First-principles data

crystal & space group & functional & remark & average high-frequency dielectric constant & static refractive index n(0) averaged over directions \\
\hline
monoclinic YTl2BiS4 & P2/m, No. 10 & HLE16 & - & 7.061 & 2.657 \\
tetragonal Li2RbPSe4 & I-42m, No. 121 & r2SCAN+D4 & - & 4.454 & 2.111 \\
orthorhombic RbO2Cl & Cmcm, No. 63 & DFT-LDA & - & 2.613 & 1.617 \\
Cs3RbCu2AsP & Pm & DFT (r2SCAN) & doubtful & 6.109 & 2.472 \\